Within HSE06, substitutional Ge on the Al site in rhombohedral perovskite AlLaO<sub>3</sub> (remark: r2SCAN misplaces the host's 4f levels; a lower state may be missing; a charge may not be stable; the host's gap may be too narrow; this method missed its lab check) is found to have a charge-state transition level (1+/1-) referenced to the VBM of 5.42 eV and a charge-state transition level (1+/1-) under the CBM of 0.05 eV.

Within HSE06, substitutional Co on the Ga site in monoclinic Ga<sub>2</sub>O<sub>3</sub> (on the Ga site with 6 O neighbours at a mean 2.00 Å, net spin 2 μB at charge 0 and 3 μB at charge -1, in a metastable form at charge 0) (remark: a lower electronic state was found) is found to have a charge-state transition level (0/1-) referenced to the VBM of 2.17 eV and a charge-state transition level (0/1-) under the CBM of 2.04 eV.

Within r2SCAN+rVV10+SOC, Co substituting for Zr in free-standing monolayer 1T-ZrSe<sub>2</sub> (remark: such values missed their lab check) is found to have a charge-state transition level (1-/2-) referenced to the VBM of 0.75 eV, a charge-state transition level (1-/2-) under the CBM of -0.06 eV and an ε(-1/-2) vs. vacuum of -5.08 eV.

The N-S pair (N<sub>C</sub>–S<sub>C</sub>) in diamond (C) (in its lowest form at each charge) was studied in DD-r2SCAN, where its charge-state transition level (2+/1+) referenced to the VBM equals 0.80 eV, its pressure derivative of the (+2/+1) level position above the valence-band maximum equals 3 meV/GPa and its pressure coefficient of the (+2/+1) transition level relative to the conduction band, as depth below the CBM equals 2 meV/GPa.

Within r2SCAN, the Al-Y pair (Al<sub>Zr</sub>–Y<sub>Hf</sub>) in ZrHfO<sub>4</sub> [Pc] (an ordered alloy, in its lowest form at each charge) (remark: its two charges lie on unlike sites or axes; not checked against measurements) is found to have a charge-state transition level (0/2-) referenced to the VBM of 0.62 eV, a pressure derivative of the (0/-2) level position above the valence-band maximum of -4 meV/GPa and a pressure coefficient of the (0/-2) transition level relative to the conduction band, as depth below the CBM of 17 meV/GPa.

Within HSE06, the N-vacancy pair (N<sub>C</sub>–Va<sub>C</sub>) in 4H-SiC (on the hexagonal site of C and the quasi-cubic site of C, net spin 0 μB at charge +1 and 1 μB at charge 0, in a metastable form at charge +1) is found to have a charge-state transition level (1+/0) referenced to the VBM of 1.68 eV and a charge-state transition level (1+/0) under the CBM of 1.46 eV.

Within DD-RSH-CAM, substitutional Ge on the P site in AlGa<sub>3</sub>P<sub>4</sub> [P-43m] (an ordered alloy) (remark: this method missed its lab check) is found to have a charge-state transition level (1+/0) referenced to the VBM of 0.28 eV, a charge-state transition level (1+/0) under the CBM of 2.10 eV, a charge-state transition level (0/1-) referenced to the VBM of 0.57 eV and a charge-state transition level (0/1-) under the CBM of 1.81 eV.

Within PBEsol on r2SCAN geometries, interstitially incorporated Ir in amorphous CaMgSi<sub>2</sub>O<sub>6</sub> (mean over cells' lowest sites) (remark: not checked against measurements; a learned potential made the glass) is found to have a charge-state transition level (3+/1+) referenced to the VBM of 1.59 eV, a charge-state transition level (1+/0) referenced to the VBM of 2.29 eV and a charge-state transition level (0/1-) referenced to the VBM of 2.34 eV.

Within DD-r2SCAN, Mo on Ga's site in zinc-blende GaP [F-43m] (in its lowest form at each charge) (remark: not checked against measurements) is found to have a charge-state transition level (0/1-) referenced to the VBM of 1.48 eV, a pressure derivative of the (0/-1) level position above the valence-band maximum of -8 meV/GPa and a pressure coefficient of the (0/-1) transition level relative to the conduction band, as depth below the CBM of -10 meV/GPa.

Within DD-RSH-CAM, N in an interstitial position in CdMg<sub>3</sub>Te<sub>4</sub> [P-43m] (an ordered alloy) (remark: a lower state may be missing; spin-orbit coupling matters here, and is left out; this method missed its lab check) is found to have a charge-state transition level (2+/1+) referenced to the VBM of 0.43 eV, a charge-state transition level (2+/1+) under the CBM of 2.92 eV, a charge-state transition level (1+/0) referenced to the VBM of 0.85 eV, a charge-state transition level (1+/0) under the CBM of 2.51 eV, a charge-state transition level (0/1-) referenced to the VBM of 1.84 eV and a charge-state transition level (0/1-) under the CBM of 1.51 eV.

Fe on Ga's site next to a vacancy of Ga in wurtzite GaN [P63mc] (net spin 6 μB at charge -2 and 5 μB at charge -3, in a metastable form at charge -3) was studied in DD-r2SCAN (remark: the spin is unsure), where its charge-state transition level (2-/3-) referenced to the VBM equals 2.50 eV and its charge-state transition level (2-/3-) under the CBM equals 1.19 eV.

P on O's site in MgAl2O4 spinel [Fd-3m] was studied in G0W0 from r2SCAN + r2SCAN relaxation energies (remark: the host's gap may be too narrow; not converged with the cell's size; not checked against measurements), where its charge-state transition level (0/1-) referenced to the VBM equals 4.83 eV.

Within DD-RSH-CAM, substitutional Se on the O site in tetragonal TiBaO<sub>3</sub> [P4mm] (on the 1b site with 2 Ti neighbours at a mean 2.05 Å) (remark: the perfect host is probably unstable at 0 K) is found to have a charge-state transition level (4+/2+) referenced to the VBM of 1.79 eV, a charge-state transition level (4+/2+) under the CBM of 2.53 eV, a charge-state transition level (2+/0) referenced to the VBM of 2.04 eV and a charge-state transition level (2+/0) under the CBM of 2.28 eV.

Substitutional Be on the Al site in AlGaSb<sub>2</sub> [P-4m2] (an ordered alloy) was studied in r2SCAN+rVV10 with HSE06 band edges + a hydrogenic model with r2SCAN's band mass (remark: spin-orbit coupling matters here, and is left out; this method missed its lab check), where its charge-state transition level (0/1-) referenced to the VBM equals 0.02 eV and its charge-state transition level (0/1-) under the CBM equals 1.07 eV.

Within HSE06, a single Cl atom adsorbed on the Se side of free-standing 2H Janus MoSSe monolayer (remark: such values missed their lab check) is found to have a charge-state transition level (0/1-) referenced to the VBM of 0.92 eV, a charge-state transition level (0/1-) under the CBM of 1.18 eV and an ε(0/-1) vs. vacuum of -5.15 eV.

Substitutional Ca on the Y site in rhombohedral YOF [R-3m] was studied in DD-RSH-CAM (remark: the carriers may be the host's own; a charge may not be stable; the host's gap may be too wide; this method missed its lab check), where its charge-state transition level (2+/1+) referenced to the VBM equals 2.33 eV and its charge-state transition level (2+/1+) under the CBM equals 6.20 eV.